Q: What does DFT (PBEsol) give for the (001) face of V (Im-3m, #229) (8.9 Å thick film)?
A: The work function Φ is 3.86 eV.
When V (Im-3m) is measured, the work function is 4.4 eV.

Task: estimate the r2SCAN+D3(BJ)-ATM result for the (010) surface of SrLaO4 (Cm) (6.1 Å film).
Answer: work function Φ 4.37 eV

Q: What does HSE06+D3(BJ) give for a sheet of Zn2In2S5 (R3m) (2 layers) (remark: doubtful)?
A: The work function Φ is 3.28 eV.

Q: What does DFT (LDA) give for the (100) face of V$_2$Sn (I4/mmm, #139) (6.5 Å thick film)?
A: The work function Φ is 4.11 eV.

Task: estimate the DFT (PBEsol) result for the (11-20) surface of In3GaTe4 (R-3m) (6.4 Å film).
Answer: work function Φ 4.32 eV

Task: estimate the BEEF-vdW result for the (111) face of α′-Ag$_3$In (9.6 Å thick film).
Answer: work function Φ 4.48 eV

Q: What does DFT (r2SCAN) give for the (110) face of Ti$_3$Fe$_2$Pd (P4/mmm, #123) (6.1 Å thick film)?
A: The work function Φ is 4.43 eV.

Q: What does DFT (LDA) give for the (001) face of Y$_2$AgSe (Cmcm, #63) (8.3 Å thick film)?
A: The work function Φ is 2.96 eV.

Task: estimate the r2SCAN+rVV10 result for a freestanding sheet of W$_2$O$_3$I$_4$ (C2/m, #12) (number of layers: 1).
Answer: work function Φ 4.86 eV

Task: estimate the r2SCAN+SOC result for the (001) surface of AgIn4 (I4/m) (9.8 Å film) (remark: doubtful: the cells may differ in a second way, such as a distortion that only some of them made, so their differences needn't come from the stated change).
Answer: work function Φ 4.01 eV

Task: estimate the DFT (r2SCAN) result for the (010) face of Sc$_6$O$_5$ (C2/m, #12) (14.1 Å thick film).
Answer: work function Φ 2.91 eV

Task: estimate the r2SCAN+SOC result for the (001) face of Pt$_2$Cu (I4/mmm, #139) (5.6 Å thick film).
Answer: work function Φ 5.71 eV

Task: estimate the DFT (PBEsol) result for the (010) face of La$_3$Al$_2$Sn$_2$ (Immm, #71) (6.8 Å thick film).
Answer: work function Φ 3.43 eV

Q: What does DFT (r2SCAN) give for a slab cut parallel to the (100) plane of CrCo$_5$ (around 7 Å thick, {110} surface in the parent cubic setting, substitutional Mn on the outermost Co sites) (remark: doubtful)?
A: The work function Φ is 3.72 eV.

Q: What does DFT (r2SCAN) give for the (100) face of WPd$_3$ (Pmmn, #59) (6.8 Å thick film)?
A: The work function Φ is 5.03 eV.

Task: estimate the hybrid DFT (HSE06) result for the (10-10) surface of Ni2Sn (P63/mmc) (11.0 Å film).
Answer: work function Φ 4.72 eV

Task: estimate the r2SCAN+D3(BJ)-ATM result for the (110) surface of Ba8Au2P (C2/m) (15.9 Å film).
Answer: work function Φ 2.25 eV

Q: What does DFT (r2SCAN) give for a (110) film of LaY4Au5 (about 10 Å thick, with Cu for the outermost Au)?
A: The work function Φ is 3.11 eV.

Q: What does hybrid DFT (HSE06) give for the (001) face of Y$_2$InN (Cmcm, #63) (9.6 Å thick film)?
A: The work function Φ is 2.97 eV.

Q: What does DFT (PBEsol) give for the (110) face of Ti$_3$Ru$_2$ (P4/mmm, #123) (4.3 Å thick film)?
A: The work function Φ is 4.27 eV.

Q: What does hybrid DFT (HSE06) give for the (10-10) face of MgPtSn (P-62m, #189) (4.3 Å thick film) (remark: doubtful)?
A: The work function Φ is 4.23 eV.

Q: What does vdW-DF give for the (001) face of ordered Ta$_{0.5}$Nb$_{0.5}$C (I4$_1$/amd, #141) (11.1 Å thick film)?
A: The work function Φ is 3.54 eV.

Task: estimate the DFT (PBEsol) result for the (11-20) face of Co$_2$AgAl$_4$ (R3m, #160) (5.6 Å thick film).
Answer: work function Φ 4.27 eV

Q: What does DFT (r2SCAN) give for the (001) face of NiCu$_3$ (Pmmn, #59) (4.3 Å thick film)?
A: The work function Φ is 4.82 eV.

Q: What does PBEsol+SOC give for a slab cut parallel to the (110) plane of CaLaS$_2$ (around 12 Å thick, {100} surface in the parent cubic setting, substitutional Sr on the outermost Ca sites)?
A: The work function Φ is 1.95 eV.

Task: estimate the DFT (PBEsol) result for the point defect Mg$_{\mathrm{Bi}}$ in a sheet of Bi$_2$In$_2$Sb$_2$Te$_9$ (substitution level 1/4) (remark: doubtful).
Answer: work function Φ 5.17 eV

Task: estimate the DFT (PBEsol) result for the (110) face of Ti$_5$Rh$_4$Pt (P4/mmm, #123) (6.1 Å thick film).
Answer: work function Φ 4.38 eV

Q: What does r2SCAN+rVV10 give for the (101) surface of Ti2RuNi2Al5 (P4/mmm) (5.7 Å film)?
A: The work function Φ is 3.96 eV.

Q: What does HISS give for the (100) face of Sc$_4$SiPS$_2$ (I-4m2, #119) (10.5 Å thick film)?
A: The work function Φ is 3.46 eV.

Q: What does DFT (PBEsol) give for the (10-10) surface of Ba2PdSn6 (P-3m1) (5.9 Å film)?
A: The work function Φ is 3.18 eV.

Q: What does rVV10 give for a freestanding sheet of Nb$_2$TiSe$_6$ (C2/m, #12) (number of layers: 1)?
A: The work function Φ is 5.15 eV.

Task: estimate the r2SCAN+rVV10 result for the (101) surface of Hf2NiZnN (P4/nmm) (13.0 Å film).
Answer: work function Φ 4.29 eV